Computed values

At the PBE level, LiCoF₄ (space group P2₁/c, monoclinic) (uniaxial strain ∥ [100]: +2%, transverse dimensions constant) (remark: not the ground state) shows a net magnetic moment of 0.67 μB per atom.